Computed values

| Formula | Space group | Case | Method | Remark | Result |
|---|---|---|---|---|---|
| amorphous In-Ga-Zn oxide (In:Ga:Zn = 2:3:1) | - | O atom (bonded to 2 Ga and 1 Zn at 1.83 to 2.03 Å), defect-free, quenched sample 3 | r²SCAN | such values missed their lab check; a learned potential made the glass | nuclear quadrupole coupling constant C_Q of ¹⁷O 5.80 MHz; asymmetry parameter η of the electric field gradient tensor 0.78 |
| 4H-carborundum | - | Na_C center, 4H polytype, hexagonal (h) C site, charge +2, 1 unpaired electron, Na relaxed off the site, like an interstitial beside a vacancy, no free-carrier scattering, 1e20 defects/cm³, averaged over directions | r2SCAN + T-matrix and Boltzmann transport | this method missed its lab check on dopants that give free carriers; the defect's scattering is probably a little low; leaves out scattering by the defect's spin or reorientation; may not be converged in the phonon mesh | LTC at 300 K with the defect modelled solely by changes in interatomic force constants 149 W/m·K |
| TiB2 | P6/mmm | Zn on B's site, rich limits set by the pure elements or spontaneous vacancies, ignoring other compounds | optB86b-vdW on r2SCAN geometries | not checked against measurements; may not be converged with the cell's size | Zn impurity formation energy in the Ti-rich limit, referenced to bulk Zn 2.46 eV; Zn impurity formation energy in the B-rich limit, referenced to bulk Zn 4.11 eV |
| alpha-tin(II) oxide | - | N_O-H_i associate, charge 0, atom: N with 1 H at 1.03 Å, 3 Sn at 2.18 to 2.19 Å and 2 O at 2.70 Å, part of the defect | r2SCAN ΔSCF | such values missed their lab check | ΔEB(N 1s) relative to N_O (q = -1) 1.13 eV; initial-state component of the N 1s XPS chemical shift, referenced to nitrogen substituting for oxygen in the -1 charge state 0.73 eV; final-state component of the N 1s CLS (vs. N_O with q = -1) 0.40 eV |